DFT results

We ran HSE06 on Re on Ga's site in InGaZnO4 (P2/m) (with its cations ordered, net spin 1 μB at charge +3 and 2 μB at charge +2) (remark: such values missed their lab check) and found that its emission linewidth at 0 K for electron capture by the +3 charge state is 0.51 eV.
When tricarbonyl(trimethylenemethane)ruthenium adsorbed on a full inhibitor layer of 2,2,6,6-tetramethyl-3,5-heptanedione (enol) (bound by Hthd + OH* → C11H19O2* + H2O; 1.4 per nm²), less one molecule per cell, on amorphous SiO₂ surface with an OH density of 4.1 nm⁻² (1.45 nm² supercell) is calculated with r²SCAN+rVV10 (remark: one patch of a glass that a learned potential made; the slab has a lower form), the shortest H–Si distance between the molecule and the surface (H in the molecule, Si in the surface) is 2.97 angstrom, the height of the precursor's Ru relative to the undisturbed layer's topmost non-H atom is -1.5 angstrom and the Q_Bader(adsorbate) is 0.00 e.